According to rev-vdW-DF2, AsTe2 (C2/m) (-3% uniaxial strain along [100], other dimensions held) has an energy difference ΔE with respect to the unstrained lattice of 6.581 meV/atom and a uniaxial stress σ (positive in tension) of -2.282 GPa.
According to PBEsol, YAuO2 (P63/mmc) (-0.5% biaxial strain in the (0001) plane) has an energy difference ΔE with respect to the unstrained lattice of 0.554 meV/atom and an average in-plane stress (tensile positive) of -0.897 GPa.
At the r2SCAN-L level, perovskite Ti3AlN (+3.6% uniaxial strain along [001], other dimensions held) shows an energy difference ΔE with respect to the unstrained lattice of 7.656 meV/atom and a uniaxial stress σ (positive in tension) of 5.399 GPa.
According to PBEsol, Sn2Ge5Se7 (R-3m) (-1.5% biaxial strain in the (0001) plane) has an energy difference ΔE with respect to the unstrained lattice of 3.314 meV/atom and an average in-plane stress (tensile positive) of -1.409 GPa.
At the PBEsol level, α-cristobalite GeO2 (P41212) (-2% uniaxial strain along [100]) shows an energy difference ΔE with respect to the unstrained lattice of 0.845 meV/atom and a uniaxial stress σ (positive in tension) of -0.813 GPa.
At the PBEsol level, indium beta-alumina (InAl11O17) (+2% biaxial strain in the (10-10) plane) shows an energy difference ΔE with respect to the unstrained lattice of 8.049 meV/atom and an average in-plane stress (tensile positive) of 5.827 GPa.
According to PET-OMat-S (machine-learned potential), cubic Hf3N4 (I-43d) (+2.4% uniaxial strain along [111], other dimensions held) has an energy difference ΔE with respect to the unstrained lattice of 5.712 meV/atom and a uniaxial stress σ (positive in tension) of 6.559 GPa.
According to PET-OMAD-S (machine-learned potential), GeSi4C2 (R3m) (+1.5% biaxial strain in the (0001) plane) has an energy difference ΔE with respect to the unstrained lattice of 4.288 meV/atom and an average in-plane stress (tensile positive) of 3.089 GPa.
According to GFN1-xTB (tight binding), HfTi4N5 (Immm) (+0.5% uniaxial strain along [010]) has an energy difference ΔE with respect to the unstrained lattice of 0.365 meV/atom and a uniaxial stress σ (positive in tension) of 1.505 GPa.
According to SevenNet-l3i5 (machine-learned potential), Ba2Zn2GeSn (P-6m2) (+1.5% uniaxial strain along [0001]) has an energy difference ΔE with respect to the unstrained lattice of 0.602 meV/atom and a uniaxial stress σ (positive in tension) of 0.430 GPa.
At the PET-OMat-S (machine-learned potential) level, ruthenium niobium carbide (Ru2Nb2C3) (C2/m) (+2% biaxial strain in the (010) plane) shows an energy difference ΔE with respect to the unstrained lattice of 8.967 meV/atom and an average in-plane stress (tensile positive) of 5.777 GPa.
According to SevenNet-0 (machine-learned potential), zirconium nickel sulfide (Zr2NiS4) (Cm) (-3% uniaxial strain along [010]) has an energy difference ΔE with respect to the unstrained lattice of 4.827 meV/atom and a uniaxial stress σ (positive in tension) of -2.624 GPa.